DFT results

Calculations on the LaCoGe2 (001) surface (space group Cmcm) (film 12.6 angstroms in thickness) with r²SCAN yield an average nearest-neighbour interatomic distance of 2.548 angstrom, a vertical distance between the film's topmost and bottommost nuclei of 10.74 angstrom and a min. internuclear distance of 2.319 angstrom.